DFT results

I4/mmm NbGa3(101) on Pnnm CaBr2(010) by r2SCAN+rVV10 (remark: this method failed a lab check: work of separation) -> work of separation 0.62 J/m2